Computed values

Within optB88-vdW, CdKPO4 (I-4, No. 82) is found to have an energy of formation of -2.1 eV/atom.
AlCu2Ta (Fm-3m, No. 225) was studied in HSE06, where its lowest optical phonon at the zone centre (negative if imaginary) equals 151.1 cm⁻¹.
Within r2SCAN-L, BiIn4Sb3 (I4mm, No. 107) (under an applied pressure of 1 GPa) is found to have a density of states within about 0.2 eV of the Fermi level of 0.300 states/eV per atom.
Rb2Ra2S3 (C2/m) was studied in r2SCAN (remark: doubtful), where its hole mass (harmonic mean over directions) equals 1.182 m_e.
Sn2Pb3S2Se3 (R3m, No. 160) was studied in r2SCAN (remark: without LO-TO splitting), where its top optical phonon equals 222 cm-1.
cubic perovskite MoBaO3 (Pm-3m, No. 221) was studied in r2SCAN, where its calculated band gap equals 0.0 eV.
Mo2NbHf (P4/mmm, No. 123) was studied in r2SCAN, where its volume equals 17 Å³/atom.
Within r2SCAN, Si2CSn (Fmm2, No. 42) (-3% (010) biaxial strain) (remark: without LO-TO splitting) is found to have a top optical phonon of 707 cm-1.
SnMoW6 (Pm-3, No. 200) (fixed Nb6MoSn cell) was studied in MS1 (remark: doubtful), where its density of states within about 0.2 eV of the Fermi level equals 0.597 states/eV per atom.
Ti3Ta2C2N3 (P3m1, No. 156) was studied in HSE06, where its net moment equals 0.2 μB/atom.
Zr3ScC (Pm-3m, No. 221) was studied in r2SCAN, where its density equals 5.488 g/cm³, its mean distance to the nearest neighbour equals 2.513 Å, its lattice constant a equals 4.642 Å and its mean distance from the C site to its 6 nearest neighbours equals 2.321 Å.
dialuminum trisulfide (Imm2, No. 44) was studied in PET-OMAD-S (machine-learned potential), where its bulk modulus equals 31 GPa.
Within LDA+SOC, TiSeTe (P-3m1, No. 164) is found to have a density of states within about 0.2 eV of the Fermi level of 0.474 states/eV per atom.
ordered Si0.5Ge0.5Se2O6 (P-1, No. 2) was studied in HSE06 (remark: doubtful: it includes the strain energy of another functional's geometry), where its energy of mixing from GeSe2O6 and SiSe2O6 in the P21/c structure equals 1.429 meV/atom.
CoNiS2 (P-4m2, No. 115) ([100] axis strained uniaxially by +0.5%) was studied in mBEEF, where its density of states within about 0.4 eV of the Fermi level equals 0.664 states/eV per atom, its spin polarisation near the Fermi level equals 7.75 % and its largest spin moment on one atom equals 1.960 μB.
ZnAuAgCl4 (I-4, No. 82) was studied in r2SCAN, where its mean electronic relative permittivity equals 3.613 and its long-wavelength refractive index (mean over directions) equals 1.901.
Within RPA@r2SCAN, LiHF (C2/m) (remark: doubtful: it includes the strain energy of another functional's geometry) is found to have an energy of formation of -2.1 eV/atom.
Sc2MgO4 (Cmce, No. 64) was studied in PBEsol, where its lowest optical phonon at the zone centre (negative if imaginary) equals -186.2 cm⁻¹, its mean electronic relative permittivity equals 4.349 and its long-wavelength refractive index (mean over directions) equals 2.085.
Within PBEsol, Rb2SeO2F4 (I4/mmm, No. 139) is found to have an elastic Debye temperature of 187.2 K.
Within PBEsol+D3, Zn3BeTeS3 (Cm, No. 8) is found to have a mean electron mass of 0.20 m_e.
AuNaF2 (P21/m, No. 11) was studied in PET-MAD-S 1.6 (machine-learned potential) (remark: doubtful), where its highest zone-centre vibration of the computed cell equals 358.9 cm⁻¹.
Within PET-OMat-S+D3(BJ) (machine-learned potential), zinc orthosilicate (I-42m, No. 121) (under an applied pressure of 6 GPa) is found to have a mean lattice thermal conductivity at 300 K of 14.53 W/(m K), a lattice thermal conductivity across the c axis at 300 K of 13.06 W/(m K), a lattice thermal conductivity along the c axis at 300 K of 17.45 W/(m K) and a mean lattice thermal conductivity at 300 K with a single isotope of each element of 15.03 W/(m K).
Within optB88-vdW, hexagonal lanthanum sesquioxide ([11-20] axis strained uniaxially by -1.5%) is found to have an energy relative to the unstrained cell of 1.159 meV/atom and a uniaxial stress, positive in tension of -1.585 GPa.
TiTaGe (P4/nmm) was studied in PET-OMAD-S (machine-learned potential), where its volume equals 16 Å³/atom.